transition-state theory on optB88-vdW//r2SCAN+rVV10 gives bis(ethylcyclopentadienyl)ruthenium adsorbed on a full inhibitor layer of acetylacetone (enol) (bound by Hacac + OH* → C5H7O2* + H2O; 3.3 per nm²), less one molecule per cell, on amorphous HfO2 with 6.7 OH per nm² (1.19 nm² cell, gas at 10 Pa) (remark: not checked against measurements; crowded by its periodic images; one patch of a glass that a learned potential made; with estimated vibrations) a log10 of the equilibrium fractional coverage by the intact molecule, ignoring reactions (250 °C) of -5.2.

transition-state theory on optB88-vdW//r2SCAN+rVV10 predicts that (1-ethyl-1,4-cyclohexadiene)(ethylbenzene)ruthenium adsorbed on a full inhibitor layer of acetic acid (bound by AcOH + OH* → C2H3O2* + H2O; 3.4 per nm²) on amorphous SiO2 surface with an OH density of 4.1 nm⁻² (cell footprint 1.45 nm², gas pressure set to 10 Pa) (remark: not checked against measurements; one patch of a glass that a learned potential made; the slab has a lower form; with estimated vibrations) has a log10 of the equilibrium fractional coverage by the intact molecule, ignoring reactions (250 °C) of -5.7.

transition-state theory on ωB97M-V//r2SCAN+rVV10 gives bis(2,4-dimethylpentadienyl)ruthenium adsorbed on AlN(0001) fully covered by NH2 and NH3 in a 3:1 ratio, one per top Al site (cell footprint 1.00 nm², gas pressure set to 10 Pa) (remark: not checked against measurements; the polar slab has an unscreened field) a log10 of the equilibrium fractional coverage by the intact molecule, ignoring reactions (250 °C) of -6.1.

transition-state theory on rev-vdW-DF2//r2SCAN+rVV10 gives tetraisopropoxohafnium adsorbed on bare ruthenium(0001) (cell footprint 1.57 nm², gas pressure set to 10 Pa) (remark: this method missed its lab check on desorption) a log10 of the equilibrium fractional coverage by the intact molecule, ignoring reactions (250 °C) of 0.0.

transition-state theory on optB88-vdW//r2SCAN+rVV10 predicts that tetrakis(dimethylamido)hafnium adsorbed on a full inhibitor layer of (dimethylamino)trimethylsilane (bound by SiMe3(NMe2) + H* → SiC3H9* + C2H7N; 2.7 per nm²) on amorphous Al2O3 surface with an OH density of 7.2 nm⁻² (cell footprint 1.11 nm², gas pressure set to 10 Pa) (remark: not checked against measurements; one patch of a glass that a learned potential made; the slab has a lower form; with estimated vibrations) has a log10 of the equilibrium fractional coverage by the intact molecule, ignoring reactions (250 °C) of -5.9.

transition-state theory on rev-vdW-DF2//r2SCAN+rVV10 predicts that HfCl4 adsorbed on a full inhibitor layer of trimethoxy(propyl)silane (bound by Si(nPr)(OMe)3 → SiC5H13O2* + CH3O*; 1.7 per nm²) on bare TiN(100) surface (cell footprint 1.78 nm², gas pressure set to 10 Pa) (remark: not checked against measurements; its electronic state is in doubt; with estimated vibrations) has a log10 of the equilibrium fractional coverage by the intact molecule, ignoring reactions (250 °C) of -8.9.

transition-state theory on optB88-vdW//r2SCAN+rVV10 gives bis(tert-butylimido)bis(dimethylamido)molybdenum adsorbed on hydroxylated monoclinic ZrO2(-111) with 4.5 bridging OH nm⁻² (cell footprint 1.33 nm², gas pressure set to 10 Pa) (remark: not checked against measurements; includes a rearrangement of the surface) a log10 of the equilibrium fractional coverage by the intact molecule, ignoring reactions (250 °C) of -1.5.

transition-state theory on rev-vdW-DF2//r2SCAN+rVV10 gives (cyclopentadienyl)tris(dimethylamido)hafnium adsorbed on a full inhibitor layer of benzaldehyde (bound by benzaldehyde → C7H5O* + ½ H2; 2.0 per nm²) on bare tungsten(110) (cell footprint 1.48 nm², gas pressure set to 10 Pa) (remark: not checked against measurements; with estimated vibrations) a log10 of the equilibrium fractional coverage by the intact molecule, ignoring reactions (250 °C) of -8.4.

transition-state theory on optB88-vdW//r2SCAN+rVV10 gives MoCl5 adsorbed on a full inhibitor layer of CF3COOH (bound by CF3COOH → C2OF3* + O* + ½ H2; 3.9 per nm²), less one molecule per cell, on bare molybdenum(110) (cell footprint 1.54 nm², gas pressure set to 10 Pa) (remark: not checked against measurements; the inhibitors move aside, over an unknown barrier; with estimated vibrations) a log10 of the equilibrium fractional coverage by the intact molecule, ignoring reactions (400 °C) of -1.7.

transition-state theory on HSE06-D3(BJ)//r2SCAN+rVV10 gives bis(cyclopentadienyl)dihydridomolybdenum adsorbed on a full inhibitor layer of acetylacetone (enol) (bound by Hacac + NH2* → C5H7O2* + NH3; 3.4 per nm²), less one molecule per cell, on amorphous Si3N4 with 4.3 NH2 and 4.3 NH per nm² (1.16 nm² cell, gas at 10 Pa) (remark: not checked against measurements; one patch of a glass that a learned potential made; the slab has a lower form; with estimated vibrations) a log10 of the equilibrium fractional coverage by the intact molecule, ignoring reactions (250 °C) of -6.5.

transition-state theory on rev-vdW-DF2//r2SCAN+rVV10 gives (dimethylamino)trimethylsilane adsorbed on ZnO(0001) (wurtzite, hydroxylated, bridging OH 5.6/nm²) (cell footprint 1.08 nm², gas pressure set to 10 Pa) (remark: not checked against measurements; includes a rearrangement of the surface; the polar slab has an unscreened field) a log10 of the equilibrium fractional coverage by the intact molecule, ignoring reactions (250 °C) of -9.8.

transition-state theory on rev-vdW-DF2//r2SCAN+rVV10 predicts that MoCl5 adsorbed on a full inhibitor layer of acetic acid (bound by AcOH + OH* → C2H3O2* + H2O; 4.1 per nm²), less one molecule per cell, on amorphous TiO2 surface with an OH density of 4.1 nm⁻² (cell footprint 1.46 nm², gas pressure set to 10 Pa) (remark: not checked against measurements; one patch of a glass that a learned potential made; with estimated vibrations) has a log10 of the equilibrium fractional coverage by the intact molecule, ignoring reactions (400 °C) of -7.4.

transition-state theory on optB88-vdW//r2SCAN+rVV10 gives acetic acid adsorbed on a-WO3 with 4.1 OH/nm² (W native oxide model) (cell footprint 1.46 nm², gas pressure set to 10 Pa) (remark: not checked against measurements; one patch of a glass that a learned potential made) a log10 of the equilibrium fractional coverage by the intact molecule, ignoring reactions (250 °C) of -2.6.

transition-state theory on r2SCAN+rVV10 gives SiH2I2 adsorbed on H/Si(100)-(2×1) at one H per dimer atom (cell footprint 1.18 nm², gas pressure set to 10 Pa) (remark: not checked against measurements) a log10 of the equilibrium fractional coverage by the intact molecule, ignoring reactions (250 °C) of -10.3.

transition-state theory on r2SCAN+rVV10 gives tetrakis(dimethylamido)hafnium adsorbed on a full inhibitor layer of butanethiol (bound by BuSH → C4H9S* + ½ H2; 6.1 per nm²) on bare copper(111) (cell footprint 1.48 nm², gas pressure set to 10 Pa) (remark: not checked against measurements; with estimated vibrations) a log10 of the equilibrium fractional coverage by the intact molecule, ignoring reactions (250 °C) of -11.5.

transition-state theory on r2SCAN+rVV10 predicts that tricarbonyl(trimethylenemethane)ruthenium adsorbed on a full inhibitor layer of (dimethylamino)trimethylsilane (bound by SiMe3(NMe2) → SiC5H14N* + ½ H2; 0.9 per nm²) on clean NiSi(010) (Pnma setting, b the shortest axis) (cell footprint 1.13 nm², gas pressure set to 10 Pa) (remark: not checked against measurements; the slab has a lower form; with estimated vibrations) has a log10 of the equilibrium fractional coverage by the intact molecule, ignoring reactions (250 °C) of -4.3.

transition-state theory on rev-vdW-DF2//r2SCAN+rVV10 predicts that dimethylbis(methylcyclopentadienyl)hafnium adsorbed on amorphous Ta2O5 surface with an OH density of 4.7 nm⁻² (cell footprint 1.27 nm², gas pressure set to 10 Pa) (remark: not checked against measurements; one patch of a glass that a learned potential made; the slab has a lower form) has a log10 of the equilibrium fractional coverage by the intact molecule, ignoring reactions (250 °C) of -3.9.

transition-state theory on rev-vdW-DF2//r2SCAN+rVV10 predicts that H2O adsorbed on a full inhibitor layer of aniline (bound by aniline → C6H6N* + ½ H2; 2.0 per nm²) on bare cobalt(0001) (cell footprint 1.47 nm², gas pressure set to 10 Pa) (remark: r2SCAN+rVV10 missed its lab check on layers' densities and losses; includes a rearrangement of the surface) has a log10 of the equilibrium fractional coverage by the intact molecule, ignoring reactions (250 °C) of -7.2.

transition-state theory on r2SCAN+rVV10 predicts that Ge2H6 adsorbed on amorphous Si2N2O (1.7 NH2/nm², 3.4 OH/nm², 3.4 NH/nm²) (cell footprint 1.18 nm², gas pressure set to 10 Pa) (remark: not checked against measurements; one patch of a glass that a learned potential made; the slab has a lower form) has a log10 of the equilibrium fractional coverage by the intact molecule, ignoring reactions (250 °C) of -8.2.

transition-state theory on ωB97M-V//r2SCAN+rVV10 predicts that MoOF4 adsorbed on amorphous MoO3 with an OH density of 4.1 nm⁻², as a model of native Mo oxide (cell footprint 1.46 nm², gas pressure set to 10 Pa) (remark: not checked against measurements; one patch of a glass that a learned potential made) has a log10 of the equilibrium fractional coverage by the intact molecule, ignoring reactions (250 °C) of -4.9.